First-principles data

RPA@r2SCAN run on ordered Mg0.5Hg0.5Se (P4/mmm) finished: E_mix (ref. MgSe and HgSe, both Fm-3m) = 47.04 meV per atom